First-principles data

a Fe₅GaAl₄(103) slab in P4/mmm, no. 123 was studied in r2SCAN, where its surface energy γ equals 1.7 J/m2.
a TiZn(110) slab in Fd3̄m, no. 227 was studied in r2SCAN, where its surface energy γ equals 1.7 J/m2.